Computed values

compound & system & theory & remark & result \\
\hline
shorted FeCAP made of (001)-oriented Pca21 Hf0.5Zr0.5O2 and W(110) electrodes & 8 cation planes thick, ordered alloy, bcc W strained to fit the film, abrupt single-domain model, polarization counted from cubic fluorite, with Nb in place of the metal of the electrode's first plane at its top interface, at the bottom electrode & PBEsol on r2SCAN+rVV10 geometries & the same calculation in r2SCAN+rVV10 missed its lab check; includes any change in the interface's bonding & change in the electron barrier on polarization switching (pointing away from the electrode minus toward it) -0.54 eV \\
the reaction TiCpCl3* → TiCl3* + (Cp)* on Al-terminated γ-TiAl(110) precovered with 5.8 C2H5 per nm² & 1.37 nm² cell & harmonic transition-state theory on RPBE//rev-vdW-DF2 & the surface itself rearranges; the layer rearranges into a higher form than its reference, and a lower one may exist; may include a further rebuilding of the surface; only an estimate, as no saddle converged; may be too fast, as any rise to the separated fragments isn't counted; the reactant is unbound in this method, so this means little & log10 of the forward rate constant in s⁻¹ (200 °C) -45.4; log10 of the forward rate constant in s⁻¹ (300 °C) -35.3; log10 of the forward rate constant in s⁻¹ (400 °C) -28.2 \\
monoclinic gallium oxide & (Li_Ga–V_O) defect complex, charge +1, spin 1/2, on the Ga site with 4 O at a mean 1.84 Å and the O site with 3 Ga at a mean 1.91 Å, about C1 symmetry, nucleus: Li with 3 O at 1.76 to 1.87 Å, part of the defect, 1.87 Å from the atom with the most spin & DD-PBE0 on HSE06 geometries & - & isotropic ⁷Li hyperfine coupling a -4.02 MHz; axial ⁷Li hyperfine coupling b (A∥ = a + 2b) 3.25 MHz; quadrupole coupling eQVzz/h of ⁷Li -0.42 MHz; net spin on the atom (in its Voronoi cell) -0.003 electrons \\
C-type yttrium oxide & Fe_Y defect, Y site with 6 O ligands, mean bond length 2.28 Å, net spin moment 5 μB when the charge is 0 and 4 μB when it is -1 & HSE06 & - & transition level above valence band (0/-1) 3.29 eV; transition level below conduction band (0/-1) 2.37 eV \\